Calculated properties

MgGeAs2 (space group Pna21) / HSE06 hybrid DFT / highest zone-centre vibration of the computed cell: 298.0 cm⁻¹
alpha-lithium metagallate / HSE06 hybrid DFT / highest zone-centre vibration of the computed cell: 600.2 cm⁻¹
GaIn4As5 (space group Cm) / GGA-PBEsol / highest zone-centre vibration of the computed cell: 242.7 cm⁻¹
Cs2SrSn2Se3S (space group Cm) / HSE06 hybrid DFT / highest zone-centre vibration of the computed cell: 233.2 cm⁻¹ / energy of mixing from Cs2SrSn2Se4 and Cs2SrSn2S4 in the C2/m structure: 3.806 meV/atom
La2AlInO6 (space group R-3) / r2SCAN+D4 / highest zone-centre vibration of the computed cell: 712.5 cm⁻¹
AuCdGaTe3 (space group P1) / GGA-PBEsol (remark: doubtful: it relaxed to a cell whose proportions differ from the given one's by over 8%) / highest zone-centre vibration of the computed cell: 211.8 cm⁻¹
Rb3AgF4 (space group Immm) / r2SCAN meta-GGA / highest zone-centre vibration of the computed cell: 331.9 cm⁻¹
Mg4ZnS2SeTe2 (space group Cm) / GGA-PBEsol / highest zone-centre vibration of the computed cell: 351.8 cm⁻¹ / energy of mixing from Zn5S2SeTe2 and Mg5S2SeTe2 in the Cm structure: 24.95 meV/atom